DFT results

compound  space group  case  functional  remark  separation of the ruthenium–aluminum neighbours most extended by the load when sheared to 21% strain [Å]  separation of the ruthenium–aluminum neighbours most extended by the load when sheared to 24.5% strain [Å]  separation of the ruthenium–aluminum neighbours most extended by the load when sheared to 28% strain [Å]
cubic RuAl  Pm-3m, no. 221  fully relaxed (110)[001] shear deformation  r2SCAN  run without spin, though a magnetic state lies lower at the highest stress; past the first instability in r2SCAN  2.931  2.999  3.068